Task: estimate the DFT-r2SCAN result for In4Zn (I4/mmm).
Answer: average Zn Bader charge -0.09 e and average In Bader charge 0.02 e

Q: What does DFT-r2SCAN give for Ir-193 Moessbauer spectrometry of AlZnIr2Fe2Ti2 (P-4m2)?
A: The Ir Mössbauer shift δ (w.r.t. Ir metal) is 0.97 mm/s.

Q: What does DFT-HSE06 give for Pt2Ba3O9 (R-3c)?
A: The magnitude of the largest Pt magnetic moment within atomic spheres is 0.46 μ_B and the magnitude of the largest O magnetic moment within atomic spheres is 0.41 μ_B.

Q: What does DFT-r2SCAN give for Ac2LiSbO6 (C2/m)?
A: The distance between the nearest antimony and oxygen atoms is 1.98 Å, the distance between the nearest lithium and oxygen atoms is 2.11 Å and the distance between the nearest actinium and oxygen atoms is 2.52 Å.